DFT results

Compound; Space group; Theory; Remark; Energy of mixing from NaVO3 and LiVO3 in the C2/c structure [meV/atom]
NaLiV2O6; C2/c, #15; MACE-MPA-0 (machine-learned potential); doubtful: the cell and its end members may not have kept one structure; 0.668